DFT results

TiRuSi (space group Pnma) | HSE06 | density of states N(E) averaged over approximately EF ± 0.4 eV: 0.190 states/eV per atom
NaCd2InS4 (space group Cm) | HSE06 | calculated bandgap: 2.32 eV
Mg4Zr4Pd7Pt (space group Cm) | BEEF-vdW | formation energy per atom: -0.65 eV/atom
Cs2Rb2Cd4Sb3As (space group I4mm) | r2SCAN | density: 5.272 g/cc | mean nearest-neighbor separation: 3.167 Å | a: 6.896 Å | c-axis length: 17.58 Å | mean Sb–neighbor distance (4 nearest neighbors): 2.978 Å | mean As–neighbor distance (4 nearest neighbors): 2.848 Å
Ti9VSi6 (space group P312), neutral interstitial vanadium, supercell size: 32 atoms | HSE12s | density of states N(E) averaged over approximately EF ± 0.4 eV: 0.442 states/eV per atom
BiSb2GaTe6 (space group Cm), two-dimensional crystal, 1 ML | HSE03 | VBM depth below vacuum: 5.07 eV
MgLa2Zn3In4 (space group P-4m2), neutral In vacancy defect (site 1 of 3), supercell size: 30 atoms | HISS | density of states N(E) averaged over approximately EF ± 0.4 eV: 0.299 states/eV per atom
NbWMo2Si2Ge6 (space group Imm2) | r2SCAN-L | formation energy per atom: -0.07 eV/atom